formula	symmetry	system	method	result
BeP2	P41212, No. 92	Mg_Be defect, substitution level 1/16	r2SCAN	lattice constant a 4.829 Å; lattice constant c 17.27 Å; mean distance from the doped site to its 4 nearest neighbours 2.437 Å; change in volume per atom 2.252 %
Cd5S3Se2	Immm, No. 71	P_S defect (site 1 of 2), substitution level 1/9	r2SCAN	lattice constant a 3.912 Å; lattice constant b 5.566 Å; lattice constant c 19.62 Å; mean distance from the doped site to its 6 nearest neighbours 2.695 Å; change in volume per atom 0.066 %